Simulation summary

- cobalt disilicide, B step edge (close-packed, triangular microfacet) on the (111) face, CaF2-type, no reconstruction, vicinal (110) with 4.3 Å wide terraces ending in a complete Si-Co-Si trilayer, step one trilayer high, lowest-energy edge (PBEsol, mid-range μ), stoichiometric, minimum edge CN = 6 on Co: PBEsol (remark: the same calculation in r2SCAN+rVV10 missed its lab check) energy to form one repeat length of step edge 712 meV, E_step per unit length 189.4 meV/Å
- nickel monoaluminide (Pm-3m, #221), [001] step on the (110) surface, unreconstructed single-layer step, vicinal (320) surface, terrace width 10.1 Å, second most stable edge termination in PBEsol at mid-range chemical potentials, lowest-coordinated atom Ni (CN 8), deficit of 0.5 Al atoms per period relative to bulk and terraces: PBEsol (remark: the same calculation in r2SCAN+rVV10 missed its lab check) E_step per period (μ halfway between the pure-element limits) 921 meV, formation energy per unit length of step edge (chemical potentials centered between the pure-element bounds) 321.9 meV/Å, step formation energy per period in the Ni-rich limit (μ_Ni of pure Ni) 582 meV, step formation energy per period in the Al-rich limit (μ_Al of pure Al) 1261 meV
- Rh (Fm-3m), step along [010] on the (100) surface, unreconstructed, one layer high, from the vicinal (501) surface with terraces 9.4 Å wide: r²SCAN+rVV10 on rescaled PBEsol geometries (remark: this method missed its lab check) energy to form one repeat length of step edge 448 meV, E_step per unit length 118.1 meV/Å
- Ru (P63/mmc), step along [1-210] (that of faces tilted towards (10-10)) on the (10-11) surface, unreconstructed, terrace ending in a close pair of planes, one layer high, from the vicinal (20-21) surface with terraces 8.5 Å wide, second lowest-energy edge termination in PBEsol, whose least coordinated atom is Ru with 6 neighbours: RPBE on rescaled PBEsol geometries (remark: the same calculation in r2SCAN+rVV10 missed its lab check; depends on the convention for the terraces' area, here their perpendicular projection) energy to form one repeat length of step edge 681 meV, E_step per unit length 249.7 meV/Å
- titanium nitride (Fm-3m, #225), [011] step on the (100) surface, unreconstructed single-layer step, vicinal (7 -1 1) surface, terrace width 10.4 Å, second most stable edge termination in PBEsol at mid-range chemical potentials, lowest-coordinated atom Ti (CN 3), deficit of 0.5 N atoms per period relative to bulk and terraces: RPBE on rescaled PBEsol geometries (remark: the same calculation in r2SCAN+rVV10 missed its lab check) E_step per period (μ halfway between the pure-element limits) 1180 meV, formation energy per unit length of step edge (chemical potentials centered between the pure-element bounds) 389.9 meV/Å, step formation energy per period in the Ti-rich limit (μ_Ti of pure Ti) 413 meV, step formation energy per period in the N-rich limit (μ_N of pure N) 1947 meV
- Mo (Im-3m), step along [1-11] on the (110) surface, unreconstructed, one layer high, from the vicinal (5 4 -1) surface with terraces 11.5 Å wide: r²SCAN+rVV10 on rescaled PBEsol geometries (remark: this method missed its lab check) energy to form one repeat length of step edge 484 meV, E_step per unit length 177.6 meV/Å
- copper (Fm-3m, #225), [1-12] step on the (110) surface, obtained from the unreconstructed stepped (5 3 -1) surface with single-layer steps and 4.1 Å terraces: LDA on rescaled PBEsol geometries (remark: the same calculation in r2SCAN+rVV10 missed its lab check) energy to form one repeat length of step edge 184 meV, E_step per unit length 42.5 meV/Å
- Al (Fm-3m), open step along [11-2] on the (111) surface, unreconstructed, one layer high, from the vicinal (243) surface with terraces 8.5 Å wide: RPBE on rescaled PBEsol geometries (remark: the same calculation in r2SCAN+rVV10 missed its lab check) energy to form one repeat length of step edge 414 meV, E_step per unit length 83.3 meV/Å
- nickel disilicide, open [11-2] step on the (111) surface, fluorite phase, monolayer step from vicinal (021), unreconstructed 3.8 Å terraces topped by an intact Si-Ni-Si triple layer, PBEsol-preferred edge termination at the middle of the chemical potential range, its most undercoordinated atom Si with 6 neighbors, 1 extra Si per repeat unit beyond bulk and terraces: r²SCAN+rVV10 on rescaled PBEsol geometries (remark: this method missed its lab check) E_step per period (μ halfway between the pure-element limits) 1264 meV, formation energy per unit length of step edge (chemical potentials centered between the pure-element bounds) 192.0 meV/Å, step formation energy per period in the Ni-rich limit (μ_Ni of pure Ni) 1536 meV, step formation energy per period in the Si-rich limit (μ_Si of pure Si) 993 meV
- RuAl (Pm-3m), step along [001] on the (110) surface, unreconstructed, one layer high, from the vicinal (320) surface with terraces 10.5 Å wide, lowest-energy edge termination in PBEsol at midway chemical potentials, whose least coordinated atom is Al with 8 neighbours, with 0.5 more Al atoms per period than the crystal and its terraces would have: LDA on rescaled PBEsol geometries (remark: the same calculation in r2SCAN+rVV10 missed its lab check; the unreconstructed terrace may be unstable against steps) E_step per period (μ halfway between the pure-element limits) -351 meV, formation energy per unit length of step edge (chemical potentials centered between the pure-element bounds) -118.6 meV/Å, step formation energy per period in the Ru-rich limit (μ_Ru of pure Ru) -37 meV, step formation energy per period in the Al-rich limit (μ_Al of pure Al) -665 meV
- scandium trialuminide, close-packed A-step edge (square microfacet) on the (111) face, L12 structure, unreconstructed, one layer high, from the vicinal (223) surface with terraces 11.6 Å wide, second lowest-energy edge termination in PBEsol at midway chemical potentials, whose least coordinated atom is Al with 7 neighbours, with 0.33 fewer Sc atoms per period than the crystal and its terraces would have: PBEsol (remark: the same calculation in r2SCAN+rVV10 missed its lab check) E_step per period (μ halfway between the pure-element limits) 783 meV, formation energy per unit length of step edge (chemical potentials centered between the pure-element bounds) 136.0 meV/Å, step formation energy per period in the Al-rich limit (μ_Al of pure Al) 470 meV, step formation energy per period in the Sc-rich limit (μ_Sc of pure Sc) 1097 meV
- molybdenum disilicide, [001] step on the (110) surface, C11b structure, unreconstructed, one layer high, from the vicinal (210) surface with terraces 6.8 Å wide: RPBE on rescaled PBEsol geometries (remark: the same calculation in r2SCAN+rVV10 missed its lab check) energy to form one repeat length of step edge 1081 meV, E_step per unit length 136.9 meV/Å
- tungsten disilicide, [1-10] step on the (110) surface, C11b structure, unreconstructed, one layer high, from the vicinal (2 2 -1) surface with terraces 15.6 Å wide, lowest-energy edge termination in PBEsol at midway chemical potentials, whose least coordinated atom is Si with 5 neighbours, with 1 more Si atom per period than the crystal and its terraces would have: PBEsol (remark: the same calculation in r2SCAN+rVV10 missed its lab check; not converged with the slab's thickness or the k-mesh; the unreconstructed terrace may be unstable against steps) E_step per period (μ halfway between the pure-element limits) -95 meV, formation energy per unit length of step edge (chemical potentials centered between the pure-element bounds) -20.9 meV/Å, step formation energy per period in the W-rich limit (μ_W of pure W) 241 meV, step formation energy per period in the Si-rich limit (μ_Si of pure Si) -430 meV
- iridium (Fm-3m, #225), open [11-2] step on the (111) surface, obtained from the unreconstructed stepped (354) surface with single-layer steps and 10.8 Å terraces: r²SCAN+rVV10 on rescaled PBEsol geometries (remark: this method missed its lab check) energy to form one repeat length of step edge 1399 meV, E_step per unit length 296.9 meV/Å